Calculated properties

Ca2PtO4 (space group P-62m, No. 189) | DFT (r2SCAN) | bulk modulus: 141 GPa
Fe3C-type Pt3Si | DFT (r2SCAN) | shear modulus: 49 GPa | Young's modulus: 136 GPa
Ca2As2O7 (space group P21/c) | DFT (r2SCAN) | formation energy: -2.23 eV per atom
BaTb2Se4 (space group Pnma) | DFT (r2SCAN) (remark: 4f moments left out) | magnetic moment: 0.00 μB per atom
Ba2HgTeO6 (space group C2/m, No. 12) | hybrid DFT (HSE06) | calculated band gap: 2.12 eV
SrO (space group P63/mmc, No. 194), (11-28) facet | DFT (r2SCAN) | adsorption energy of whole CH4 in r2SCAN: -0.20 eV
Ti5N6 (space group Cmmm, No. 65) | DFT (r2SCAN) | volume: 9.9 Å³ per atom
HfTi2O6 (space group Fddd, No. 70) | r2SCAN+rVV10 | formation energy: -3.49 eV per atom